According to r2SCAN, the (130) surface of Ti2N (space group Cmcm) has a surface energy σ of 1.85 J m-2. According to PBEsol, the (1 0 0) β-tantalum surface (space group P42/mnm, No. 136) has a surface energy σ of 2.89 J m-2. Measurements on Ta (bcc, Im-3m) find a mean surface energy of 2.8 J/m². According to r2SCAN, the (100) surface of Mn2CuAl3 (space group Cmmm) has a surface energy σ of 1.67 J m-2. According to r2SCAN, the (1 1 1) intermetallic La3Ni4Ga4 surface (space group I-43m, No. 217) has a surface energy σ of 1.31 J m-2.